DFT results

Calculations on NaAlSi (P4/nmm) with r2SCAN meta-GGA yield a highest Γ-point phonon frequency without LO–TO splitting of 414 1/cm, a lowest optical phonon frequency of 109 1/cm and a root mean square phonon frequency ω_rms of 224 1/cm.

Calculations on tetragonal MoReSi4 (P4/mmm) with r2SCAN meta-GGA yield a highest Γ-point phonon frequency without LO–TO splitting of 433 1/cm, a lowest optical phonon frequency of 143 1/cm and a root mean square phonon frequency ω_rms of 276 1/cm.

With r2SCAN meta-GGA, we obtain for CaMgAg (Pnma) a highest Γ-point phonon frequency without LO–TO splitting of 223 1/cm.

With r²SCAN+rVV10, we obtain for Cs2LiAlCl6 (Fm-3m) a highest Γ-point phonon frequency without LO–TO splitting of 335 1/cm, a wavenumber of the most intense Raman band in the 120–400 cm⁻¹ region of 293 1/cm, a Raman efficiency of the most intense line between 120 and 400 cm⁻¹ of 51.0 10⁻⁹ per cm and steradian, a differential Raman cross-section per unit volume summed over all non-LO lines between 120 and 400 cm⁻¹ of 80.3 10⁻⁹ per cm and steradian and an integrated intensity of the strongest Raman peak between 120 and 400 cm⁻¹ relative to the whole spectrum of 59 %.

With r2SCAN meta-GGA, we obtain for hexagonal Li2MgSi (P6_3mc) a highest Γ-point phonon frequency without LO–TO splitting of 452 1/cm, a lowest optical phonon frequency of 123 1/cm and a root mean square phonon frequency ω_rms of 286 1/cm.

Calculations on SnClF (Pnma) with r²SCAN+rVV10 yield a highest Γ-point phonon frequency without LO–TO splitting of 359 1/cm, a wavenumber of the most intense Raman band in the 120–400 cm⁻¹ region of 224 1/cm, a Raman efficiency of the most intense line between 120 and 400 cm⁻¹ of 629.5 10⁻⁹ per cm and steradian, a differential Raman cross-section per unit volume summed over all non-LO lines between 120 and 400 cm⁻¹ of 1053.5 10⁻⁹ per cm and steradian and an integrated intensity of the strongest Raman peak between 120 and 400 cm⁻¹ relative to the whole spectrum of 44 %.

Calculations on trigonal RbGeCl3 (P-3m1) with r²SCAN+rVV10 yield a highest Γ-point phonon frequency without LO–TO splitting of 348 1/cm, a wavenumber of the most intense Raman band in the 120–400 cm⁻¹ region of 154 1/cm, a Raman efficiency of the most intense line between 120 and 400 cm⁻¹ of 165.1 10⁻⁹ per cm and steradian, a differential Raman cross-section per unit volume summed over all non-LO lines between 120 and 400 cm⁻¹ of 446.6 10⁻⁹ per cm and steradian and an integrated intensity of the strongest Raman peak between 120 and 400 cm⁻¹ relative to the whole spectrum of 35 %.

Calculations on monoclinic KPO2Br2 (C2/c) with r²SCAN+rVV10 yield a highest Γ-point phonon frequency without LO–TO splitting of 1307 1/cm, a wavenumber of the most intense Raman band in the 120–400 cm⁻¹ region of 299 1/cm, a Raman efficiency of the most intense line between 120 and 400 cm⁻¹ of 116.9 10⁻⁹ per cm and steradian, a differential Raman cross-section per unit volume summed over all non-LO lines between 120 and 400 cm⁻¹ of 279.1 10⁻⁹ per cm and steradian and an integrated intensity of the strongest Raman peak between 120 and 400 cm⁻¹ relative to the whole spectrum of 26 %.

Calculations on tetragonal RbMg4PbBi2 (P4/mmm) with r²SCAN+rVV10 yield a highest Γ-point phonon frequency without LO–TO splitting of 247 1/cm, a lowest optical phonon frequency of 39 1/cm and a frequency of Rb vibrating in phase with its periodic images of 64 1/cm.

With r2SCAN meta-GGA, we obtain for rhombohedral KIO3 (R-3) a highest Γ-point phonon frequency without LO–TO splitting of 797 1/cm, a wavenumber of the most intense Raman band in the 700–1400 cm⁻¹ region of 777 1/cm, a Raman efficiency of the most intense line between 700 and 1400 cm⁻¹ of 484.3 10⁻⁹ per cm and steradian, a differential Raman cross-section per unit volume summed over all non-LO lines between 700 and 1400 cm⁻¹ of 597.7 10⁻⁹ per cm and steradian and an integrated intensity of the strongest Raman peak between 700 and 1400 cm⁻¹ relative to the whole spectrum of 37 %.

Calculations on hexagonal Li7Si2 (P-6m2) with r2SCAN meta-GGA yield a highest Γ-point phonon frequency without LO–TO splitting of 432 1/cm and a lowest optical phonon frequency of -101 1/cm.

With r2SCAN meta-GGA, we obtain for K3LiFeH6 (R-3m) a highest Γ-point phonon frequency without LO–TO splitting of 1434 1/cm, a lowest optical phonon frequency of 44 1/cm and a frequency of H vibrating in phase with its periodic images of 992 1/cm.

With r²SCAN+rVV10, we obtain for rhombohedral RbSbF6 (R-3) a highest Γ-point phonon frequency without LO–TO splitting of 641 1/cm, a wavenumber of the most intense Raman band in the 120–400 cm⁻¹ region of 288 1/cm, a Raman efficiency of the most intense line between 120 and 400 cm⁻¹ of 16.4 10⁻⁹ per cm and steradian, a differential Raman cross-section per unit volume summed over all non-LO lines between 120 and 400 cm⁻¹ of 27.0 10⁻⁹ per cm and steradian and an integrated intensity of the strongest Raman peak between 120 and 400 cm⁻¹ relative to the whole spectrum of 16 %.

With r2SCAN meta-GGA, we obtain for tetragonal LiMgCuSi2 (I-4m2) a highest Γ-point phonon frequency without LO–TO splitting of 474 1/cm, a lowest optical phonon frequency of 125 1/cm and a root mean square phonon frequency ω_rms of 278 1/cm.

With r2SCAN meta-GGA, we obtain for Y2Rh3Zn14 (R-3m) a highest Γ-point phonon frequency without LO–TO splitting of 269 1/cm, a lowest optical phonon frequency of 70 1/cm and a frequency of Y vibrating in phase with its periodic images of 124 1/cm.

With r2SCAN meta-GGA, we obtain for rhombohedral BaHfCl6 (R-3) a highest Γ-point phonon frequency without LO–TO splitting of 332 1/cm, a wavenumber of the most intense Raman band in the 120–400 cm⁻¹ region of 168 1/cm, a Raman efficiency of the most intense line between 120 and 400 cm⁻¹ of 145.7 10⁻⁹ per cm and steradian, a differential Raman cross-section per unit volume summed over all non-LO lines between 120 and 400 cm⁻¹ of 285.4 10⁻⁹ per cm and steradian and an integrated intensity of the strongest Raman peak between 120 and 400 cm⁻¹ relative to the whole spectrum of 48 %.

Calculations on Cs2AgRhCl6 (Fm-3m) with r²SCAN+rVV10 yield a highest Γ-point phonon frequency without LO–TO splitting of 307 1/cm, a position of the strongest Raman peak of 307 1/cm, a Raman efficiency of the most intense line above 50 cm⁻¹ of 11265.7 10⁻⁹ per cm and steradian, a differential Raman cross-section per unit volume summed over all non-LO lines above 50 cm⁻¹ of 20471.2 10⁻⁹ per cm and steradian and an area of the strongest Raman peak normalized to the total area above 50 cm⁻¹ (LO phonons omitted) of 55 %.

With r2SCAN meta-GGA, we obtain for tetragonal CsZn4GeAs2 (P4/mmm) a highest Γ-point phonon frequency without LO–TO splitting of 221 1/cm, a lowest optical phonon frequency of 50 1/cm and a frequency of Cs vibrating in phase with its periodic images of 52 1/cm.

Calculations on orthorhombic YbCl2 (Pnnm) with r²SCAN+rVV10 yield a highest Γ-point phonon frequency without LO–TO splitting of 259 1/cm, a position of the strongest Raman peak of 230 1/cm, a Raman efficiency of the most intense line above 50 cm⁻¹ of 132.4 10⁻⁹ per cm and steradian, a differential Raman cross-section per unit volume summed over all non-LO lines above 50 cm⁻¹ of 478.2 10⁻⁹ per cm and steradian and an area of the strongest Raman peak normalized to the total area above 50 cm⁻¹ (LO phonons omitted) of 28 %.

Calculations on rhombohedral (C3H9S)2(B12H12) (R-3) with r²SCAN+rVV10 yield a highest Γ-point phonon frequency without LO–TO splitting of 3154 1/cm, a wavenumber of the most intense Raman band in the 700–1400 cm⁻¹ region of 761 1/cm, a Raman efficiency of the most intense line between 700 and 1400 cm⁻¹ of 71.6 10⁻⁹ per cm and steradian, a differential Raman cross-section per unit volume summed over all non-LO lines between 700 and 1400 cm⁻¹ of 118.0 10⁻⁹ per cm and steradian and an integrated intensity of the strongest Raman peak between 700 and 1400 cm⁻¹ relative to the whole spectrum of 10 %.

With r2SCAN meta-GGA, we obtain for cubic LaIn3 (Pm-3m) a highest Γ-point phonon frequency without LO–TO splitting of 143 1/cm, a lowest optical phonon frequency of 69 1/cm and a frequency of La vibrating in phase with its periodic images of 109 1/cm.

With r²SCAN+rVV10, we obtain for zircon-type ScPO4 a highest Γ-point phonon frequency without LO–TO splitting of 1086 1/cm, a wavenumber of the most intense Raman band in the 120–400 cm⁻¹ region of 339 1/cm, a Raman efficiency of the most intense line between 120 and 400 cm⁻¹ of 62.9 10⁻⁹ per cm and steradian, a differential Raman cross-section per unit volume summed over all non-LO lines between 120 and 400 cm⁻¹ of 113.4 10⁻⁹ per cm and steradian and an integrated intensity of the strongest Raman peak between 120 and 400 cm⁻¹ relative to the whole spectrum of 20 %.

With r²SCAN+rVV10, we obtain for vacancy-ordered double perovskite Cs2HfCl6 a highest Γ-point phonon frequency without LO–TO splitting of 330 1/cm, a wavenumber of the most intense Raman band in the 120–400 cm⁻¹ region of 168 1/cm, a Raman efficiency of the most intense line between 120 and 400 cm⁻¹ of 209.1 10⁻⁹ per cm and steradian, a differential Raman cross-section per unit volume summed over all non-LO lines between 120 and 400 cm⁻¹ of 308.0 10⁻⁹ per cm and steradian and an integrated intensity of the strongest Raman peak between 120 and 400 cm⁻¹ relative to the whole spectrum of 63 %.

Calculations on rhombohedral PbSnF6 (R-3) (window: 120 400) with DFT (PBEsol) yield a highest Γ-point phonon frequency without LO–TO splitting of 557 1/cm.